| crystal | space group | system | method | volume [Å³/atom] |
|---|---|---|---|---|
| MnFeNi2 | Cmmm | (100) plane strained biaxially by +1.2% | DFT-PBEsol | 11.0 |